mBEEF predicts that Ge replacing Sb (GeSb) (site 2 of 3) in monoclinic Al2Ga5P4Sb3 (space group Cm) (1 in 9) has a computed ε(lowest unoccupied) − ε(highest occupied) of 0.000 eV.
r2SCAN+D3(BJ) predicts that a neutral vacant O site (VO) in cubic Ga2OTi6 (space group Fm-3m) (36-atom cell) has a computed ε(lowest unoccupied) − ε(highest occupied) of 0.000 eV.
hybrid DFT (HSE06) predicts that a neutral As vacancy in Ga3AlAs2Sb2 (space group Cmm2) (32-atom cell) has a computed ε(lowest unoccupied) − ε(highest occupied) of 0.000 eV.
HISS+SOC predicts that hexagonal ordered SrAuP0.5As0.5 (space group P-6m2) has a computed ε(lowest unoccupied) − ε(highest occupied) of 0.182 eV.
rev-vdW-DF2 gives a neutral Sn interstitial in Hf4SnSe10 (space group C2/m) (30-atom cell) a computed ε(lowest unoccupied) − ε(highest occupied) of 0.000 eV.
TPSS gives vanadium replacing Si in α-quartz O2Si (1 in 9) a computed ε(lowest unoccupied) − ε(highest occupied) of 0.477 eV.
DSH predicts that N replacing O (NO) in rhombohedral BCl2CsO3Zn2 (space group R32) (1 in 12) has a computed ε(lowest unoccupied) − ε(highest occupied) of 6.385 eV, a total spin magnetic moment of the cell of 1 μ_B and a maximum site-projected spin moment of 0.533 μ_B.
DFT (PBEsol) gives Bi substituting for Pb (next to 5 S and 1 Se) in Pb4S3Se (space group Cmmm) (1 in 16) a computed ε(lowest unoccupied) − ε(highest occupied) of 0.000 eV.
DFT (PBEsol) gives a neutral S vacancy (site 6 of 6) in CdZn7S6Te2 (space group P3m1) (48-atom cell) a computed ε(lowest unoccupied) − ε(highest occupied) of 0.064 eV.
hybrid DFT (HSE06) gives a neutral H interstitial defect (H(i)) in orthorhombic HfPdSi (space group Pnma) (24-atom cell) a computed ε(lowest unoccupied) − ε(highest occupied) of 0.000 eV.
DD-r2SCANH predicts that a neutral vacant Sn site (VSn) in cubic CaCu3O12Sn4 (space group Im-3) (40-atom cell) has a computed ε(lowest unoccupied) − ε(highest occupied) of 0.000 eV, a total spin magnetic moment of the cell of 2 μ_B and a maximum site-projected spin moment of 0.383 μ_B.
DFT-LDA gives a neutral Al-on-Sb antisite (AlSb) (site 2 of 5) in rhombohedral Al5As2Ga2Sb5 (space group R3m) (42-atom cell) (remark: doubtful: the moment doesn't fit the electron count, so bands are partly filled on this k-mesh) a computed ε(lowest unoccupied) − ε(highest occupied) of 0.000 eV.
GW (G₀W₀@r2SCAN) predicts that Ta replacing Mo (TaMo) in orthorhombic Cl2H2MoO3 (space group Pmn21) (1 in 4) has a computed ε(lowest unoccupied) − ε(highest occupied) of 2.405 eV.
hybrid DFT (HSE06) predicts that Ge replacing C (GeC) in tetragonal Al2CS (space group P-4m2) (1 in 8) has a computed ε(lowest unoccupied) − ε(highest occupied) of 0.499 eV.
DFT (r2SCAN) predicts that a neutral vacant Ga site (VGa) (site 3 of 3) in trigonal As2Ga3In3Sb4 (space group P3m1) (36-atom cell) has a computed ε(lowest unoccupied) − ε(highest occupied) of 0.000 eV.
DFT (PBEsol) gives a neutral I-on-Li antisite (ILi) in rhombohedral ILiNi2O6 (space group R3) (40-atom cell) a computed ε(lowest unoccupied) − ε(highest occupied) of 0.000 eV.